Relaxed structures from a DFT study of (CH3)2NNH2 adsorbed on Ir(111) precovered with 1.9 (Cp) per nm²

They can include metastable forms and reference structures, such as a clean host or a free molecule. Learned potentials proposed many of the starting structures, and made any amorphous part.

A slab (C17H23Ir150N2), relaxed in rev-vdW-DF2 with the first 100 atoms held:
192
Lattice="13.643 0 0 -6.8215 11.8152 0 0 0 27.5" pbc="T T F"
Ir 1.364 0.788 6
Ir 4.093 0.788 6
Ir 6.821 0.788 6
Ir 9.55 0.788 6
Ir 12.279 0.788 6
Ir 0 3.151 6
Ir 2.729 3.151 6
Ir 5.457 3.151 6
Ir 8.186 3.151 6
Ir 10.914 3.151 6
Ir -1.364 5.514 6
Ir 1.364 5.514 6
Ir 4.093 5.514 6
Ir 6.822 5.514 6
Ir 9.55 5.514 6
Ir -2.729 7.877 6
Ir 0 7.877 6
Ir 2.729 7.877 6
Ir 5.457 7.877 6
Ir 8.186 7.877 6
Ir -4.093 10.24 6
Ir -1.364 10.24 6
Ir 1.364 10.24 6
Ir 4.093 10.24 6
Ir 6.822 10.24 6
Ir 0 0 8.228
Ir 2.729 0 8.228
Ir 5.457 0 8.228
Ir 8.186 0 8.228
Ir 10.914 0 8.228
Ir -1.364 2.363 8.228
Ir 1.364 2.363 8.228
Ir 4.093 2.363 8.228
Ir 6.822 2.363 8.228
Ir 9.55 2.363 8.228
Ir -2.729 4.726 8.228
Ir 0 4.726 8.228
Ir 2.729 4.726 8.228
Ir 5.457 4.726 8.228
Ir 8.186 4.726 8.228
Ir -4.093 7.089 8.228
Ir -1.364 7.089 8.228
Ir 1.364 7.089 8.228
Ir 4.093 7.089 8.228
Ir 6.821 7.089 8.228
Ir -5.457 9.452 8.228
Ir -2.729 9.452 8.228
Ir 0 9.452 8.228
Ir 2.729 9.452 8.228
Ir 5.457 9.452 8.228
Ir 0 1.575 10.456
Ir 2.729 1.575 10.456
Ir 5.457 1.575 10.456
Ir 8.186 1.575 10.456
Ir 10.914 1.575 10.456
Ir -1.364 3.938 10.456
Ir 1.364 3.938 10.456
Ir 4.093 3.938 10.456
Ir 6.822 3.938 10.456
Ir 9.55 3.938 10.456
Ir -2.729 6.301 10.456
Ir 0 6.301 10.456
Ir 2.729 6.301 10.456
Ir 5.457 6.301 10.456
Ir 8.186 6.301 10.456
Ir -4.093 8.665 10.456
Ir -1.364 8.665 10.456
Ir 1.364 8.665 10.456
Ir 4.093 8.665 10.456
Ir 6.821 8.665 10.456
Ir -5.457 11.027 10.456
Ir -2.729 11.027 10.456
Ir 0 11.027 10.456
Ir 2.729 11.027 10.456
Ir 5.457 11.027 10.456
Ir 1.364 0.788 12.684
Ir 4.093 0.788 12.684
Ir 6.821 0.788 12.684
Ir 9.55 0.788 12.684
Ir 12.279 0.788 12.684
Ir 0 3.151 12.684
Ir 2.729 3.151 12.684
Ir 5.457 3.151 12.684
Ir 8.186 3.151 12.684
Ir 10.914 3.151 12.684
Ir -1.364 5.514 12.684
Ir 1.364 5.514 12.684
Ir 4.093 5.514 12.684
Ir 6.822 5.514 12.684
Ir 9.55 5.514 12.684
Ir -2.729 7.877 12.684
Ir 0 7.877 12.684
Ir 2.729 7.877 12.684
Ir 5.457 7.877 12.684
Ir 8.186 7.877 12.684
Ir -4.093 10.24 12.684
Ir -1.364 10.24 12.684
Ir 1.364 10.24 12.684
Ir 4.093 10.24 12.684
Ir 6.822 10.24 12.684
Ir -0.001 0.001 14.914
Ir 2.726 0.017 14.911
Ir 8.191 0.02 14.927
Ir -1.352 2.362 14.895
Ir 1.364 2.365 14.912
Ir 4.068 2.357 14.898
Ir 6.817 2.361 14.883
Ir 9.548 2.358 14.905
Ir -2.72 4.744 14.898
Ir 0.017 4.733 14.932
Ir 2.715 4.719 14.904
Ir 5.47 4.72 14.932
Ir 8.184 4.724 14.898
Ir -4.073 7.08 14.905
Ir -1.366 7.092 14.912
Ir 1.363 7.083 14.899
Ir 4.094 7.101 14.908
Ir 6.824 7.11 14.91
Ir -2.715 9.441 14.905
Ir -0.011 9.447 14.908
Ir 2.741 9.44 14.918
Ir 5.46 9.448 14.911
Ir 8.176 9.441 14.915
Ir -1.366 11.806 14.875
Ir 4.103 11.808 14.898
Ir 5.44 1.546 17.04
Ir -1.398 3.916 17.033
Ir 4.112 3.954 17.048
Ir -4.106 8.671 17.043
Ir -5.42 11.004 17.038
Ir -0.028 1.574 17.141
Ir 10.916 1.571 17.064
Ir 6.817 3.926 17.14
Ir 9.57 3.95 17.052
Ir 0.02 6.317 17.139
Ir 2.719 6.307 17.066
Ir 5.457 6.271 17.054
Ir 8.189 6.285 17.064
Ir 1.376 8.676 17.054
Ir -2.709 11.04 17.063
Ir -0.001 11.044 17.069
Ir 2.708 11.046 17.059
Ir 5.443 11.045 17.141
Ir 8.18 1.577 17.171
Ir 2.75 1.548 17.292
Ir 1.365 3.956 17.279
Ir -2.748 6.288 17.292
Ir -1.356 8.708 17.281
Ir 4.059 8.658 17.282
Ir 6.848 8.654 17.284
C 0.482 1.845 19.188
N 7.177 3.483 19.207
C -0.486 6.608 19.192
C 5.444 10.47 19.191
C 1.86 1.268 19.274
C 2.828 2.333 19.321
C 0.683 3.326 19.266
C 2.089 3.627 19.318
C -1.871 6.039 19.277
C -2.833 7.11 19.315
C -0.679 8.09 19.272
C 4.715 8.185 19.317
C 6.205 8.195 19.315
C -2.084 8.399 19.314
C 4.264 9.55 19.275
C 6.637 9.568 19.273
N 7.859 2.151 19.351
H 6.002 1.164 19.535
H 9.746 3.059 19.587
H 7.814 4.209 19.564
H 2.042 0.273 19.685
H -0.087 3.975 19.68
H -2.06 5.05 19.698
H 0.1 8.743 19.67
H -2.504 9.306 19.75
H 3.307 9.886 19.678
H 7.588 9.912 19.682
H -0.289 1.414 19.841
H 3.813 2.24 19.782
H 6.311 3.477 19.763
H 2.512 4.53 19.762
H 0.285 6.177 19.845
H -3.825 7.031 19.763
H 4.148 7.362 19.755
H 6.781 7.385 19.764
H 5.434 11.354 19.842
H 7.418 0.244 20.086
C 6.956 1.24 20.085
H 9.633 1.369 20.132
C 9.109 2.334 20.12
H 6.804 1.601 21.12
H 8.883 2.669 21.149

A slab (C17H23Ir150N2), relaxed in rev-vdW-DF2 with the first 100 atoms held:
192
Lattice="13.643 0 0 -6.8215 11.8152 0 0 0 27.5" pbc="T T F"
Ir 1.364 0.788 6
Ir 4.093 0.788 6
Ir 6.821 0.788 6
Ir 9.55 0.788 6
Ir 12.279 0.788 6
Ir 0 3.151 6
Ir 2.729 3.151 6
Ir 5.457 3.151 6
Ir 8.186 3.151 6
Ir 10.914 3.151 6
Ir -1.364 5.514 6
Ir 1.364 5.514 6
Ir 4.093 5.514 6
Ir 6.822 5.514 6
Ir 9.55 5.514 6
Ir -2.729 7.877 6
Ir 0 7.877 6
Ir 2.729 7.877 6
Ir 5.457 7.877 6
Ir 8.186 7.877 6
Ir -4.093 10.24 6
Ir -1.364 10.24 6
Ir 1.364 10.24 6
Ir 4.093 10.24 6
Ir 6.822 10.24 6
Ir 0 0 8.228
Ir 2.729 0 8.228
Ir 5.457 0 8.228
Ir 8.186 0 8.228
Ir 10.914 0 8.228
Ir -1.364 2.363 8.228
Ir 1.364 2.363 8.228
Ir 4.093 2.363 8.228
Ir 6.822 2.363 8.228
Ir 9.55 2.363 8.228
Ir -2.729 4.726 8.228
Ir 0 4.726 8.228
Ir 2.729 4.726 8.228
Ir 5.457 4.726 8.228
Ir 8.186 4.726 8.228
Ir -4.093 7.089 8.228
Ir -1.364 7.089 8.228
Ir 1.364 7.089 8.228
Ir 4.093 7.089 8.228
Ir 6.821 7.089 8.228
Ir -5.457 9.452 8.228
Ir -2.729 9.452 8.228
Ir 0 9.452 8.228
Ir 2.729 9.452 8.228
Ir 5.457 9.452 8.228
Ir 0 1.575 10.456
Ir 2.729 1.575 10.456
Ir 5.457 1.575 10.456
Ir 8.186 1.575 10.456
Ir 10.914 1.575 10.456
Ir -1.364 3.938 10.456
Ir 1.364 3.938 10.456
Ir 4.093 3.938 10.456
Ir 6.822 3.938 10.456
Ir 9.55 3.938 10.456
Ir -2.729 6.301 10.456
Ir 0 6.301 10.456
Ir 2.729 6.301 10.456
Ir 5.457 6.301 10.456
Ir 8.186 6.301 10.456
Ir -4.093 8.665 10.456
Ir -1.364 8.665 10.456
Ir 1.364 8.665 10.456
Ir 4.093 8.665 10.456
Ir 6.821 8.665 10.456
Ir -5.457 11.027 10.456
Ir -2.729 11.027 10.456
Ir 0 11.027 10.456
Ir 2.729 11.027 10.456
Ir 5.457 11.027 10.456
Ir 1.364 0.788 12.684
Ir 4.093 0.788 12.684
Ir 6.821 0.788 12.684
Ir 9.55 0.788 12.684
Ir 12.279 0.788 12.684
Ir 0 3.151 12.684
Ir 2.729 3.151 12.684
Ir 5.457 3.151 12.684
Ir 8.186 3.151 12.684
Ir 10.914 3.151 12.684
Ir -1.364 5.514 12.684
Ir 1.364 5.514 12.684
Ir 4.093 5.514 12.684
Ir 6.822 5.514 12.684
Ir 9.55 5.514 12.684
Ir -2.729 7.877 12.684
Ir 0 7.877 12.684
Ir 2.729 7.877 12.684
Ir 5.457 7.877 12.684
Ir 8.186 7.877 12.684
Ir -4.093 10.24 12.684
Ir -1.364 10.24 12.684
Ir 1.364 10.24 12.684
Ir 4.093 10.24 12.684
Ir 6.822 10.24 12.684
Ir 8.189 0.018 14.93
Ir -1.356 2.358 14.877
Ir 1.369 2.376 14.903
Ir 4.086 2.384 14.897
Ir 6.813 2.362 14.886
Ir 9.539 2.356 14.902
Ir -2.721 4.738 14.877
Ir 0.018 4.716 14.912
Ir 2.733 4.724 14.911
Ir 5.453 4.711 14.947
Ir 8.176 4.726 14.905
Ir -4.092 7.108 14.902
Ir -1.36 7.109 14.909
Ir 1.375 7.086 14.898
Ir 4.088 7.092 14.93
Ir 6.821 7.097 14.903
Ir -2.728 9.448 14.911
Ir -0.007 9.439 14.908
Ir 2.748 9.441 14.908
Ir 8.186 9.436 14.928
Ir 5.455 9.452 14.914
Ir -4.092 11.808 14.901
Ir -1.372 11.803 14.892
Ir 4.111 11.8 14.91
Ir 6.812 11.806 14.912
Ir 2.726 1.55 17.042
Ir 5.441 1.554 17.038
Ir -2.727 6.263 17.041
Ir -0.012 6.307 17.045
Ir 5.49 6.291 17.047
Ir -5.455 11.065 17.036
Ir -0.027 1.586 17.069
Ir 10.928 1.598 17.062
Ir -1.386 3.928 17.065
Ir 6.837 3.924 17.139
Ir 9.594 3.956 17.055
Ir 2.705 6.307 17.142
Ir 8.188 6.293 17.073
Ir 6.826 8.644 17.14
Ir 1.361 8.657 17.063
Ir 0.029 11.038 17.052
Ir 2.706 11.04 17.05
Ir -2.724 11.055 17.149
Ir 8.188 1.576 17.163
Ir 1.32 3.926 17.278
Ir 4.104 3.922 17.296
Ir -4.101 8.657 17.27
Ir -1.327 8.656 17.282
Ir 4.071 8.659 17.285
Ir 5.461 11.068 17.288
N 7.243 3.511 19.208
C 2.693 5.724 19.193
C 6.333 8.953 19.191
C -2.697 10.459 19.193
C 1.937 3.446 19.315
C 3.427 3.435 19.317
C 1.506 4.817 19.272
C 3.877 4.805 19.274
C -3.459 8.184 19.309
C -1.97 8.173 19.313
C 4.949 8.39 19.271
C -1.517 9.538 19.275
C 3.986 9.458 19.317
C -3.888 9.556 19.264
C 6.144 10.437 19.273
C 4.738 10.745 19.317
N 7.862 2.155 19.356
H 5.96 1.253 19.48
H 7.952 4.211 19.471
H 9.797 2.947 19.636
H 1.358 2.629 19.747
H 0.549 5.161 19.668
H 4.822 5.152 19.703
H -1.406 7.347 19.749
H -4.038 7.369 19.745
H 4.772 7.4 19.691
H -4.832 9.908 19.677
H -0.558 9.863 19.68
H 6.909 11.1 19.681
H 3.976 2.61 19.775
H 6.436 3.578 19.847
H 2.684 6.604 19.85
H 7.089 8.497 19.844
H 2.992 9.374 19.76
H 4.333 11.65 19.769
H -2.702 11.338 19.853
H 7.319 0.272 20.078
C 6.899 1.285 20.061
H 9.548 1.28 20.222
C 9.097 2.279 20.16
H 6.729 1.654 21.09
H 8.862 2.653 21.174

A slab (C17H23Ir150N2), relaxed in rev-vdW-DF2 with the first 100 atoms held:
192
Lattice="13.643 0 0 -6.8215 11.8152 0 0 0 27.5" pbc="T T F"
Ir 1.364 0.788 6
Ir 4.093 0.788 6
Ir 6.821 0.788 6
Ir 9.55 0.788 6
Ir 12.279 0.788 6
Ir 0 3.151 6
Ir 2.729 3.151 6
Ir 5.457 3.151 6
Ir 8.186 3.151 6
Ir 10.914 3.151 6
Ir -1.364 5.514 6
Ir 1.364 5.514 6
Ir 4.093 5.514 6
Ir 6.822 5.514 6
Ir 9.55 5.514 6
Ir -2.729 7.877 6
Ir 0 7.877 6
Ir 2.729 7.877 6
Ir 5.457 7.877 6
Ir 8.186 7.877 6
Ir -4.093 10.24 6
Ir -1.364 10.24 6
Ir 1.364 10.24 6
Ir 4.093 10.24 6
Ir 6.822 10.24 6
Ir 0 0 8.228
Ir 2.729 0 8.228
Ir 5.457 0 8.228
Ir 8.186 0 8.228
Ir 10.914 0 8.228
Ir -1.364 2.363 8.228
Ir 1.364 2.363 8.228
Ir 4.093 2.363 8.228
Ir 6.822 2.363 8.228
Ir 9.55 2.363 8.228
Ir -2.729 4.726 8.228
Ir 0 4.726 8.228
Ir 2.729 4.726 8.228
Ir 5.457 4.726 8.228
Ir 8.186 4.726 8.228
Ir -4.093 7.089 8.228
Ir -1.364 7.089 8.228
Ir 1.364 7.089 8.228
Ir 4.093 7.089 8.228
Ir 6.821 7.089 8.228
Ir -5.457 9.452 8.228
Ir -2.729 9.452 8.228
Ir 0 9.452 8.228
Ir 2.729 9.452 8.228
Ir 5.457 9.452 8.228
Ir 0 1.575 10.456
Ir 2.729 1.575 10.456
Ir 5.457 1.575 10.456
Ir 8.186 1.575 10.456
Ir 10.914 1.575 10.456
Ir -1.364 3.938 10.456
Ir 1.364 3.938 10.456
Ir 4.093 3.938 10.456
Ir 6.822 3.938 10.456
Ir 9.55 3.938 10.456
Ir -2.729 6.301 10.456
Ir 0 6.301 10.456
Ir 2.729 6.301 10.456
Ir 5.457 6.301 10.456
Ir 8.186 6.301 10.456
Ir -4.093 8.665 10.456
Ir -1.364 8.665 10.456
Ir 1.364 8.665 10.456
Ir 4.093 8.665 10.456
Ir 6.821 8.665 10.456
Ir -5.457 11.027 10.456
Ir -2.729 11.027 10.456
Ir 0 11.027 10.456
Ir 2.729 11.027 10.456
Ir 5.457 11.027 10.456
Ir 1.364 0.788 12.684
Ir 4.093 0.788 12.684
Ir 6.821 0.788 12.684
Ir 9.55 0.788 12.684
Ir 12.279 0.788 12.684
Ir 0 3.151 12.684
Ir 2.729 3.151 12.684
Ir 5.457 3.151 12.684
Ir 8.186 3.151 12.684
Ir 10.914 3.151 12.684
Ir -1.364 5.514 12.684
Ir 1.364 5.514 12.684
Ir 4.093 5.514 12.684
Ir 6.822 5.514 12.684
Ir 9.55 5.514 12.684
Ir -2.729 7.877 12.684
Ir 0 7.877 12.684
Ir 2.729 7.877 12.684
Ir 5.457 7.877 12.684
Ir 8.186 7.877 12.684
Ir -4.093 10.24 12.684
Ir -1.364 10.24 12.684
Ir 1.364 10.24 12.684
Ir 4.093 10.24 12.684
Ir 6.822 10.24 12.684
Ir 10.912 0.001 14.904
Ir -1.366 2.384 14.904
Ir 1.363 2.36 14.88
Ir 4.092 2.371 14.911
Ir 6.827 2.36 14.879
Ir 9.553 2.382 14.903
Ir -2.729 4.728 14.914
Ir -0.017 4.723 14.91
Ir 2.739 4.72 14.916
Ir 5.45 4.722 14.911
Ir 8.2 4.721 14.913
Ir -4.085 7.094 14.918
Ir -1.37 7.093 14.918
Ir 1.359 7.105 14.91
Ir 4.095 7.092 14.88
Ir 6.825 7.103 14.91
Ir -2.729 9.443 14.918
Ir 2.709 9.443 14.904
Ir 5.476 9.442 14.906
Ir -5.457 9.452 14.912
Ir -0.002 9.452 14.914
Ir -6.804 11.804 14.906
Ir -4.103 11.805 14.91
Ir -1.353 11.805 14.913
Ir 1.349 11.803 14.903
Ir 10.914 1.54 17.045
Ir 0.038 6.279 17.04
Ir 8.151 6.282 17.037
Ir 2.759 11.046 17.045
Ir 5.425 11.046 17.043
Ir -2.729 11.068 17.037
Ir 0.015 1.588 17.062
Ir 2.715 1.592 17.066
Ir 5.47 1.593 17.065
Ir 8.166 1.587 17.067
Ir 1.367 3.919 17.065
Ir 6.813 3.918 17.065
Ir -2.731 6.306 17.137
Ir 2.747 6.309 17.065
Ir 5.436 6.305 17.067
Ir 4.09 8.645 17.062
Ir -4.091 8.664 17.136
Ir -1.369 8.664 17.137
Ir 4.093 3.938 17.233
Ir -1.333 3.926 17.285
Ir 9.512 3.928 17.28
Ir 1.39 8.644 17.285
Ir 6.791 8.644 17.28
Ir -5.455 11.064 17.28
Ir -0.01 11.065 17.28
C -2.735 5.731 19.19
C -4.591 8.952 19.187
C -0.873 8.955 19.19
C 10.164 3.45 19.313
C -1.989 3.45 19.315
C -1.549 4.82 19.276
C 9.723 4.819 19.272
C 0.508 8.384 19.276
C 7.67 8.381 19.271
C 1.475 9.449 19.315
C 6.704 9.447 19.311
C -4.787 10.435 19.271
C -0.676 10.438 19.272
C -6.194 10.738 19.311
C 0.73 10.74 19.313
N 4.036 3.972 19.499
H 2.06 4.193 19.552
H 2.88 5.59 19.553
H 3.104 2.084 19.69
H -0.6 5.159 19.695
H 8.771 5.156 19.686
H 5.229 5.707 19.691
H 0.689 7.392 19.695
H 7.488 7.388 19.686
H -4.019 11.089 19.686
H -1.444 11.094 19.686
H 4.889 2.065 19.765
H -1.419 2.634 19.76
H 9.594 2.631 19.753
H 6.117 4.159 19.764
H -2.736 6.61 19.847
H -3.829 8.513 19.844
H -1.635 8.517 19.847
H 2.467 9.364 19.76
H 5.712 9.362 19.756
H -6.616 11.64 19.756
H 1.153 11.643 19.753
N 2.859 4.662 20.021
C 3.988 2.609 20.083
C 5.202 4.678 20.083
H 3.931 2.693 21.181
H 5.102 4.686 21.181

A slab (C17H23Ir150N2), relaxed in rev-vdW-DF2 with the first 100 atoms held:
192
Lattice="13.643 0 0 -6.8215 11.8152 0 0 0 27.5" pbc="T T F"
Ir 1.364 0.788 6
Ir 4.093 0.788 6
Ir 6.821 0.788 6
Ir 9.55 0.788 6
Ir 12.279 0.788 6
Ir 0 3.151 6
Ir 2.729 3.151 6
Ir 5.457 3.151 6
Ir 8.186 3.151 6
Ir 10.914 3.151 6
Ir -1.364 5.514 6
Ir 1.364 5.514 6
Ir 4.093 5.514 6
Ir 6.822 5.514 6
Ir 9.55 5.514 6
Ir -2.729 7.877 6
Ir 0 7.877 6
Ir 2.729 7.877 6
Ir 5.457 7.877 6
Ir 8.186 7.877 6
Ir -4.093 10.24 6
Ir -1.364 10.24 6
Ir 1.364 10.24 6
Ir 4.093 10.24 6
Ir 6.822 10.24 6
Ir 0 0 8.228
Ir 2.729 0 8.228
Ir 5.457 0 8.228
Ir 8.186 0 8.228
Ir 10.914 0 8.228
Ir -1.364 2.363 8.228
Ir 1.364 2.363 8.228
Ir 4.093 2.363 8.228
Ir 6.822 2.363 8.228
Ir 9.55 2.363 8.228
Ir -2.729 4.726 8.228
Ir 0 4.726 8.228
Ir 2.729 4.726 8.228
Ir 5.457 4.726 8.228
Ir 8.186 4.726 8.228
Ir -4.093 7.089 8.228
Ir -1.364 7.089 8.228
Ir 1.364 7.089 8.228
Ir 4.093 7.089 8.228
Ir 6.821 7.089 8.228
Ir -5.457 9.452 8.228
Ir -2.729 9.452 8.228
Ir 0 9.452 8.228
Ir 2.729 9.452 8.228
Ir 5.457 9.452 8.228
Ir 0 1.575 10.456
Ir 2.729 1.575 10.456
Ir 5.457 1.575 10.456
Ir 8.186 1.575 10.456
Ir 10.914 1.575 10.456
Ir -1.364 3.938 10.456
Ir 1.364 3.938 10.456
Ir 4.093 3.938 10.456
Ir 6.822 3.938 10.456
Ir 9.55 3.938 10.456
Ir -2.729 6.301 10.456
Ir 0 6.301 10.456
Ir 2.729 6.301 10.456
Ir 5.457 6.301 10.456
Ir 8.186 6.301 10.456
Ir -4.093 8.665 10.456
Ir -1.364 8.665 10.456
Ir 1.364 8.665 10.456
Ir 4.093 8.665 10.456
Ir 6.821 8.665 10.456
Ir -5.457 11.027 10.456
Ir -2.729 11.027 10.456
Ir 0 11.027 10.456
Ir 2.729 11.027 10.456
Ir 5.457 11.027 10.456
Ir 1.364 0.788 12.684
Ir 4.093 0.788 12.684
Ir 6.821 0.788 12.684
Ir 9.55 0.788 12.684
Ir 12.279 0.788 12.684
Ir 0 3.151 12.684
Ir 2.729 3.151 12.684
Ir 5.457 3.151 12.684
Ir 8.186 3.151 12.684
Ir 10.914 3.151 12.684
Ir -1.364 5.514 12.684
Ir 1.364 5.514 12.684
Ir 4.093 5.514 12.684
Ir 6.822 5.514 12.684
Ir 9.55 5.514 12.684
Ir -2.729 7.877 12.684
Ir 0 7.877 12.684
Ir 2.729 7.877 12.684
Ir 5.457 7.877 12.684
Ir 8.186 7.877 12.684
Ir -4.093 10.24 12.684
Ir -1.364 10.24 12.684
Ir 1.364 10.24 12.684
Ir 4.093 10.24 12.684
Ir 6.822 10.24 12.684
Ir 0.001 0.011 14.902
Ir 2.724 0.018 14.903
Ir 8.188 0.022 14.92
Ir -1.35 2.353 14.913
Ir 1.364 2.361 14.91
Ir 4.073 2.361 14.904
Ir 6.816 2.368 14.887
Ir 9.54 2.364 14.905
Ir -2.717 4.747 14.902
Ir 0.013 4.724 14.897
Ir 2.725 4.733 14.928
Ir 5.471 4.731 14.938
Ir 8.18 4.731 14.914
Ir -4.09 7.09 14.911
Ir -1.375 7.08 14.908
Ir 1.387 7.076 14.91
Ir 4.093 7.086 14.913
Ir 6.822 7.08 14.921
Ir -5.446 9.449 14.917
Ir -2.748 9.44 14.9
Ir 0.002 9.445 14.893
Ir 2.748 9.44 14.904
Ir 5.446 9.442 14.913
Ir -1.369 11.812 14.875
Ir 4.099 11.812 14.882
Ir 5.433 1.543 17.043
Ir -1.378 3.949 17.048
Ir 4.117 3.914 17.044
Ir 9.588 3.921 17.033
Ir -1.329 8.694 17.045
Ir 1.333 8.687 17.042
Ir 6.822 8.703 17.039
Ir -5.462 11.017 17.043
Ir 10.903 1.556 17.066
Ir 1.347 3.947 17.146
Ir 6.828 3.913 17.144
Ir 0.002 6.293 17.059
Ir 5.466 6.303 17.144
Ir 8.19 6.295 17.147
Ir -2.704 11.036 17.057
Ir -0.002 11.016 17.067
Ir 2.729 11.046 17.071
Ir 5.429 11.043 17.071
Ir 8.177 1.564 17.168
Ir -0.045 1.567 17.284
Ir 2.748 1.562 17.294
Ir -2.696 6.286 17.293
Ir 2.709 6.299 17.28
Ir -4.1 8.703 17.268
Ir 4.098 8.709 17.286
C 1.342 3.356 19.197
N 7.184 3.462 19.209
C 4.968 6.61 19.192
C 8.705 6.611 19.196
C 0.595 1.073 19.316
C 2.085 1.07 19.317
N 7.83 2.11 19.347
C 0.157 2.443 19.276
C 2.527 2.441 19.28
C 3.586 6.039 19.27
C 10.1 6.059 19.286
C -2.592 7.139 19.308
C 2.618 7.103 19.313
C 4.77 8.093 19.276
C 8.886 8.099 19.264
C -3.353 8.419 19.298
C 3.363 8.394 19.315
H 5.931 1.201 19.512
H 9.756 2.922 19.596
H 7.835 4.163 19.588
H 0.019 0.254 19.748
H -0.797 2.788 19.679
H 3.476 2.771 19.707
H 3.408 5.049 19.689
H 10.311 5.083 19.727
H -1.595 7.071 19.745
H 8.111 8.748 19.675
H 5.537 8.752 19.686
H -2.937 9.33 19.729
H 2.654 0.252 19.761
H 6.319 3.466 19.768
H 1.624 7.017 19.755
H 2.937 9.299 19.751
H 1.328 4.236 19.854
H 5.725 6.177 19.863
H 7.955 6.202 19.893
H 7.305 0.207 20.044
C 6.888 1.222 20.063
C 9.075 2.243 20.133
H 9.55 1.254 20.166
H 6.751 1.572 21.104
H 8.852 2.603 21.155
